DFT results

At the rev-vdW-DF2 level, SbNS (P2$_{1}$/c) shows a hole effective mass m$_{h}$* harmonically averaged over directions of 0.387 m_e.
At the SOGGA11 level, Ba$_{2}$CuAsO (P2$_{1}$/m) shows a hole effective mass m$_{h}$* harmonically averaged over directions of 0.427 m_e.
At the PBEsol level, Ba$_{4}$GeBr$_{4}$ (C2/m) (remark: doubtful: the gap is so narrow that the bands may be inverted) shows a hole effective mass m$_{h}$* harmonically averaged over directions of 0.688 m_e.
At the r2SCAN level, Li$_{2}$BaCaP$_{2}$ (P$\bar{3}$m1) shows a hole effective mass m$_{h}$* harmonically averaged over directions of 0.277 m_e.
According to PBEsol, K$_{2}$Rh$_{2}$SeS$_{3}$ (Cm) has a hole effective mass m$_{h}$* harmonically averaged over directions of 1.269 m_e, an arithmetic mean of the Voigt and Reuss shear moduli of 35.23 GPa, a Young's modulus E in the Hill approximation of 90.08 GPa, a maximum phonon frequency at Γ (simulation cell) of 322.8 cm^-1, an energy relative to the composition-weighted average of KRhSe$_{2}$ and KRhS$_{2}$ in their P$\bar{3}$m1 forms of 8.096 meV atom⁻¹ and a Poisson's ratio from the Hill-averaged bulk and shear moduli of 0.279.
At the rVV10 level, a sheet of Ga3TeSeS (Cm) (2 layers) shows a hole effective mass m$_{h}$* harmonically averaged over directions of 0.232 m_e.
At the r2SCAN level, BaCuPS$_{4}$ (I$\bar{4}$) (remark: doubtful) shows a hole effective mass m$_{h}$* harmonically averaged over directions of 3.318 m_e.
At the GLLB-SC level, BiSbSSe$_{2}$ (Cm) shows a hole effective mass m$_{h}$* harmonically averaged over directions of 0.350 m_e.